hcp Ru (space group P63/mmc, #194); TPSS; D(E) averaged from about 0.2 eV below to about 0.2 eV above EF 0.837 states/eV per atom; avg. Fermi velocity vF 6.312 10⁵ m/s
PdPtSi2 (space group Pmc21, #26); PBE; D(E) averaged from about 0.2 eV below to about 0.2 eV above EF 0.254 states/eV per atom
Ir2O8RuTa (space group Cmm2, #35); CHGNet 0.3.0 (machine-learned potential); volume 11.3 Å³ per atom
LaGaSc2O6 (space group R3), -3.6% biaxial strain in the (10-10) plane; vdW-DF-cx; calculated Eg (direct) 4.262 eV
SrPbP (space group P-6m2), at 6 GPa; PBE; ΔV/V0 -12.45 %
Al4NbSb4Sc2V (space group C222, #21); PW91; D(E) averaged from about 0.4 eV below to about 0.4 eV above EF 0.547 states/eV per atom
ordered Si0.5Ge0.5 (space group Ama2, #40), sheared by +4.5% between the [001] and [010] axes; MACE-MPA-0 (machine-learned potential); lowest optical-branch frequency at the BZ center (negative for an imaginary mode) 83.09 cm^-1
CuAu-I Ga0.5Al0.5As, ε_biax = +1% in the (001) plane; PBEsol; volume 23.2 Å³ per atom
MnPt3 (space group Pm-3m, #221), constrained to the MnNi3 lattice; TPSS (remark: doubtful); avg. Fermi velocity vF 4.555 10⁵ m/s
BaZnF2Cl2 (space group R-3m); PBEsol; average electron effective mass 0.67 mₑ
F6FeNaRb2 (space group Fm-3m, #225); r2SCAN; net magnetic moment μ 0.50 Bohr magnetons per atom
ordered Hf0.75Ti0.25N (space group Pm-3m, #221); LAK; D(E) averaged from about 0.2 eV below to about 0.2 eV above EF 0.379 states/eV per atom
C4LiSi2 (space group Amm2, #38); PBE; volume 12.5 Å³ per atom
O6TeZn3 (space group R3, #146), constrained to the Ni3TeO6 lattice; LDA; calculated Eg 1.47 eV
Cu5O6Zn (space group P-3m1, #164); SevenNet-0 (machine-learned potential) (remark: without LO-TO splitting); highest phonon wavenumber at q = 0 (without LO–TO splitting) 427 cm^-1
Ir2TiZn (space group Fm-3m, #225); PW91 (remark: doubtful); D(E) averaged from about 0.2 eV below to about 0.2 eV above EF 0.107 states/eV per atom